DFT results

MoC (10-10) (P-6m2)/ZnSb2O6 (100) (P4_2/mnm) by r2SCAN+rVV10 -> minimum distance across the interface d_min 1.28 Å, interface dipole Δ -1.09 eV